Q: What does r2SCAN+rVV10 give for a Cl atom (bonded to Cu of the surface) of reacted HCl (split into Cl (on Cu) and H (on O)) on clean (111) surface of Cu₂O (coverage 0.81 × 10¹⁴ cm⁻²) (remark: another termination may be more stable; the surface is metastable, as it has a lower form; includes a rearrangement of the slab; other products may be lower)?
A: The bond length Cl-Cu (to the surface) is 2.10 Å and the height above the adsorbate-free surface's top heavy atom is 1.4 Å.